Q: What does DFT-r2SCAN give for Ba₂UO₂(PO₄)₂ (#12)?
A: The mean net atomic charge of Ba from Bader analysis is 1.71 e, the mean net atomic charge of U from Bader analysis is 3.07 e, the mean net atomic charge of P from Bader analysis is 3.86 e and the mean net atomic charge of O from Bader analysis is -1.42 e.

Q: What does DFT-r2SCAN give for LaPt₃Si (#99)?
A: The nearest-neighbour Pt–Si distance is 2.32 Å and the nearest-neighbour La–Pt distance is 3.02 Å.

Task: estimate the DFT-r2SCAN result for Sc₂PtGa (#11).
Answer: hyperbolic bandwidth 0.00 eV and interband ε2 averaged over 800–2500 nm 31

Q: What does r2SCAN+U give for Ca₂FeWO₆ (#1)?
A: The elastic constant C24 is 7.8 GPa, the elastic constant C25 is 5.8 GPa, the elastic constant C26 is -7.1 GPa, the elastic constant C34 is -7.8 GPa, the elastic constant C35 is 15.0 GPa and the elastic constant C36 is -9.6 GPa.

Task: estimate the DFT-r2SCAN result for Ti₄C₂S (#63).
Answer: Im ε_inter at ħω = 3 eV 12 and Im ε_inter at ħω = 5 eV 9.5

Q: What does DFT-r2SCAN give for GdZnAl (#194)?
A: The nearest-neighbour Zn–Al distance is 2.59 Å and the nearest-neighbour Gd–Zn distance is 3.16 Å.

Task: estimate the r2SCAN+rVV10 result for MoOCl₄ (molybdenum oxytetrachloride) (#2).
Answer: mean net atomic charge of Mo from Bader analysis 2.38 e, mean net atomic charge of O from Bader analysis -0.66 e and mean net atomic charge of Cl from Bader analysis -0.43 e

Q: What does DFT-r2SCAN give for Au₄Bi (#74)?
A: The Im ε_inter at ħω = 0.5 eV is 91, the Im ε_inter at ħω = 0.75 eV is 64, the Im ε_inter at ħω = 1 eV is 53, the Im ε_inter at ħω = 1.25 eV is 38, the Im ε_inter at ħω = 1.5 eV is 29 and the Im ε_inter at ħω = 2 eV is 22.

Task: estimate the DFT-r2SCAN result for La₂CuGa₄Al₃ (#115).
Answer: Im ε_inter at ħω = 3 eV 17 and Im ε_inter at ħω = 5 eV 7.6

Task: estimate the DFT-r2SCAN result for Sr₂PdAuAl₄ (#38).
Answer: ρλ along the worst axis 20.6 ×10⁻¹⁶ Ω m²

Q: What does DFT-r2SCAN give for Sc6GeTe3S2 (C2/m)?
A: The ΔHf is -1.54 eV/atom.

Task: estimate the DFT-r2SCAN result for RhPdSn (#62).
Answer: B0 169 GPa

Q: What does DFT-r2SCAN give for Ti₄MoAu₃ (#123)?
A: The plasma frequency is 3.89 eV, the rms electron group velocity at EF is 3.36 ×10⁵ m/s, the figure of merit ρ0λ is 12.5 ×10⁻¹⁶ Ω m², the lowest plasma frequency ωp is 2.84 eV, the largest principal value of ωp is 4.31 eV and the resistivity–mean free path product along the best axis is 10.7 ×10⁻¹⁶ Ω m².

Q: What does r2SCAN+rVV10 give for C₁₁H₂₀N₂O₃ (#1)?
A: The shear modulus is 7.7 GPa, the Young's modulus of elasticity is 19.6 GPa, the Poisson's coefficient ν is 0.28, the density is 1.31 g/cm^3, the bulk modulus B is 13.3 GPa and the universal anisotropy index (5G_V/GR + KV/KR − 6) is 1.2.

Task: estimate the DFT-r2SCAN result for Lu₅Pd₂Sb (#140).
Answer: antimony 5s occupation number per atom 1.4, centroid of the occupied Sb 5s PDOS (EF = 0) -10.20 eV, antimony 5p occupation number per atom 3.8 and centroid of the occupied Sb 5p PDOS (EF = 0) -3.41 eV

Q: What does r2SCAN+U give for KTi(SO₄)₂·H₂O (#11)?
A: The EFG tensor eigenvalue Vzz for K is -1.36 ×10²¹ V/m², the potassium electric field gradient (EFG) asymmetry parameter is 0.10, the magnitude of e²qQ/h at the K site is 1.98 MHz, the highest ν_NQR(K) is 0.991 MHz, the EFG tensor eigenvalue Vzz for Ti is 7.53 ×10²¹ V/m² and the titanium electric field gradient (EFG) asymmetry parameter is 0.80.